First-principles data

| Formula | Symmetry | System | Theory | Remark | Result |
|---|---|---|---|---|---|
| reaction Rh(CH2CHCHCH2)Cp(g) + 2 HCHO(g) → Rh(s) + 9/2 C2H2(g) + 2 CO(g) + 3 H2(g) | - | - | CCSD(T) with measured sublimation enthalpies | - | enthalpy change of the reaction at 298 K 8.10 eV |
| K/1T-SnS<sub>2</sub> monolayer with one upper-face S monovacancy (one K atom, no substrate) | - | - | r²SCAN+rVV10 | not checked against measurements | top-to-bottom penetration barrier (E<sub>b</sub>) from the as-landed adsorbed state 2.21 eV; bottom-to-top penetration barrier (E<sub>b</sub>) from the as-landed adsorbed state 2.53 eV |
| Hf<sub>2</sub>Be<sub>17</sub> | R-3m, #166 | geometry optimized at the r²SCAN level | r²SCAN with spin–orbit coupling | - | specific Sharvin conductance, (0001) plane 0.393 ×10¹⁵ S/m²; specific Sharvin conductance, (10-10) plane 0.410 ×10¹⁵ S/m²; specific Sharvin conductance, (11-20) plane 0.401 ×10¹⁵ S/m²; specific Sharvin conductance, (10-11) plane 0.407 ×10¹⁵ S/m² |
| Cu in place of one Si atom 1.4 Å below the Si-terminated MnP-type RhSi(011) surface | - | axes b < a < c | rev-vdW-DF2 | - | perpendicular height of copper measured from the outermost atoms of the clean surface -1.46 Å; Cu offset from the lattice site 0.08 Å; shortest Cu–Si distance 2.39 Å; shortest Cu–Rh distance 2.51 Å; Bader charge of the copper atom 0.03 e; largest shift in a host atom's position 0.18 Å |
| CH<sub>3</sub>CH<sub>2</sub>C(ads) → CH<sub>3</sub>CHC(ads) + H(ads) on NiSi(010) (Ni/Si termination, b < a < c) | - | - | optB88-vdW//rev-vdW-DF2 | the same calculation in rev-vdW-DF2 missed its lab check | activation barrier relative to the adsorbed reactant 0.65 eV |
| the reaction Al(CH3)2* + CuCl* → Al(CH3)2Cl* + Cu* on Al-terminated θ-CuAl2(001) | - | - | harmonic transition-state theory on optB88-vdW//rev-vdW-DF2 | the same calculation in rev-vdW-DF2 missed its lab check on barriers; the surface itself rearranges; the saddle is only one stage's, and another may be higher; DFT didn't follow the whole path | log10(k<sub>rev</sub>/s⁻¹) at 300 °C, per site at unit coverages 8.8 |
| Br atom loss from gaseous GeF<sub>3</sub>Br to form GeF<sub>3</sub> | - | - | B2GP-PLYP-D3(BJ)//ωB97X-D3(BJ) | not checked against measurements | 0 K bond dissociation energy 3.40 eV |
| amorphous Si<sub>2</sub>N<sub>2</sub>O surface with 1.7 NH<sub>2</sub>/nm², 3.4 OH/nm² and 3.4 NH/nm² | - | etch step (*NH)2(*O)Si(OH) + HF(g) + NH3(g) → (*NH)2(*O)SiF + H2O(g) + NH3(g) (HF replacing OH, with NH3 as the proton's relay), reacting Si: initial d(Si-O) = 1.62, 1.66 Å, d(Si-N) = 1.70, 1.73 Å, 1.62 Å bond broken, 1.18 nm² supercell | r²SCAN+rVV10 | one patch of a glass that a learned potential made; one site of one small amorphous model; the saddle covers only a later part of the step; the surface is metastable, as it has a lower form; so low a frequency is only rough | lower limit of the transition-state imaginary vibrational frequency 37 cm⁻¹ |
| a-InGaO (In:Ga = 1:5) | - | H atom (neighbours Ga at 1.66 Å (which has 4 O), Ga at 1.77 Å (4 O); nearest O at 2.62 and 2.66 Å) at an O vacancy holding one H (charge 0; as H on metal; the missing O was bonded to 3 Ga; nearest metals Ga at 1.8 Å, Ga at 1.8 Å, Ga at 2.4 Å, Ga at 3.4 Å and Ga at 3.5 Å) | HSE06 on r²SCAN geometries | a learned potential made the glass; this form is never the stable one in HSE06 | N<sub>s</sub>↑ − N<sub>s</sub>↓ in the atom's PAW sphere 0.001 electrons |
| gaseous RuBr(CO)3 | - | name: bromotricarbonylruthenium | binary-encounter-Bethe (BEB) theory on Hartree-Fock orbitals with an ωB97M-V threshold | not checked against measurements; Hartree-Fock's electronic state may differ from DFT's | maximum total electron-impact ionization cross section 16.3 Å²; energy of the electron-impact ionisation cross-section maximum 82 eV |
| Ru(0001) (clean surface) | - | N atom (in C8H20N2Si; bonded to 2 C and Si) of reacted SiH2(NEt2)2 (split into C8H20N2Si (on Ru) and 2 × H (on Ru)), surface coverage 0.63 nm⁻² | r²SCAN ΔSCF on r²SCAN+rVV10 geometries | not checked against measurements; other products may be lower | core-level N 1s binding-energy shift (relative to N bonded to 2 C and Si in gaseous SiH2(NEt2)2, after adding the adsorbate-free surface's work function) -0.40 eV; initial-state part of the N 1s shift (relative to N bonded to 2 C and Si in gaseous SiH2(NEt2)2, after adding the adsorbate-free surface's work function) 1.78 eV; final-state (screening) part of the N 1s shift (relative to N bonded to 2 C and Si in gaseous SiH2(NEt2)2, after adding the adsorbate-free surface's work function) -2.18 eV |
| monoclinic HfO2 | P21/c | C migration by the interstitial mechanism, path: the lowest for long-range travel along one line, charge +4 | HSE06 | a rival form or path lies close; not checked against measurements | pressure derivative of the migration barrier, dE_m/dP -7.0 Å^3; ∂E<sub>m</sub>/∂ε<sub>biax</sub> in the (001) plane, tensile strain positive -75 meV/%; strain derivative of the migration barrier for uniaxial stress along [100] (tensile strain positive) 183 meV/% |
| melt-quenched amorphous InGaZnO<sub>4</sub> (quench rate 270 K/ps) | - | Zn atom (bonded to 4 O at 1.89 to 2.14 Å), pristine, quenched model 2 | HSE06 on r²SCAN geometries | such values missed their lab check; a learned potential made the glass | ⁶⁷Zn quadrupole coupling constant (C_Q) 26.5 MHz |
| regular Si-N bond near the interface of nitrided SiO2 on 4H-SiC(11-20) | - | 0.8 Å into the 4H-SiC from interface 1, total charge 0, reaction: Si-N + H2 → Si-H + H-N | RPBE | one path at one site in one model; not checked against measurements | energy barrier from the initial state to the transition state 2.08 eV; reverse barrier 0.76 eV; E<sub>FS</sub> − E<sub>IS</sub> 1.31 eV |
| one Ca atom on free-standing monolayer 1H-MoS2 with a vacancy of one Mo and three of its S neighbours (cut from the upper face) | - | - | rev-vdW-DF2 on r²SCAN+rVV10 geometries | the same calculation in r2SCAN+rVV10 missed its lab check | E<sub>ads</sub> at the most favorable site, referenced to the isolated atom, positive for binding 3.87 eV; relative energy of the permeation transition state (reference: isolated atom) -2.63 eV; energy at the global minimum site vs. adatom on the pristine sheet -2.52 eV; relative energy of the pass-through transition state (zero: adatom on pristine sheet) -1.28 eV |
| Ti-substituted Pca2₁ ZrO<sub>2</sub>, 12.5% of cation sites | - | (111) film, -2% epitaxial strain, one Zr<sub>28</sub>Ti<sub>4</sub>O<sub>64</sub> SQS supercell | PBEsol | not checked against measurements | a-axis length 5.187 Å; b lattice parameter 4.971 Å; c-axis lattice constant 5.007 Å |